Calculated properties

Task: estimate the PET-MAD-S 1.6 (machine-learned potential) result for Sc7Ge2Te2 (Imm2) (-0.75% uniaxial strain along [001]).
Answer: volume per atom 22.3 Å³ per atom

Q: What does DFT (PBEsol) give for Ir$_{3}$Ru$_{4}$ (Imm2)?
A: The volume per atom is 13.6 Å³ per atom.

Task: estimate the HSE06 hybrid DFT result for WC-type vanadium monocarbide.
Answer: shear sound speed (polycrystalline) 5.590 km s⁻¹ and Debye temperature Θ$_{D}$ from the average sound velocity 886.4 K

Task: estimate the MACE-MPA-0 (machine-learned potential) result for VAlO$_{3}$ (P6$_{3}$/mmc).
Answer: lowest zone-centre optic mode frequency (negative when imaginary) 106.3 cm⁻¹

Task: estimate the PET-OMat-S (machine-learned potential) result for La$_{3}$Au$_{3}$Bi$_{4}$ (I$\bar{4}$3d) (at 2 GPa).
Answer: volume per atom 27.6 Å³ per atom

Task: estimate the WC result for Fe$_{2}$PtPdNi$_{4}$ (Pmm2).
Answer: magnetic moment per atom 1.17 μ_B/atom

As measured, CoPt (phase not stated) at ambient pressure has a Young's modulus of 196.13 GPa (tempered after quenching, partly ordered).
Task: estimate the PET-OMat-S (machine-learned potential) result for CoPt (Pmma) (at 20 GPa).
Answer: G$_{Hill}$ 125.1 GPa, Young's modulus (Voigt–Reuss–Hill average) 342.1 GPa, VRH Poisson's ratio 0.368, polycrystalline longitudinal sound velocity 5.890 km s⁻¹, shear sound speed (polycrystalline) 2.694 km s⁻¹ and Debye temperature Θ$_{D}$ from the average sound velocity 392.2 K

Task: estimate the SevenNet-l3i5 (machine-learned potential) result for Re5Si (Cmmm) (on the lattice of Re5Ga).
Answer: G$_{Hill}$ 16.84 GPa, Young's modulus (Voigt–Reuss–Hill average) 49.51 GPa, VRH Poisson's ratio 0.470, polycrystalline longitudinal sound velocity 4.108 km s⁻¹, shear sound speed (polycrystalline) 0.979 km s⁻¹ and Debye temperature Θ$_{D}$ from the average sound velocity 134.7 K